First-principles data

ZrSiN (P4/nmm) | DFT (r2SCAN) | V/N 13.8 Å^3/atom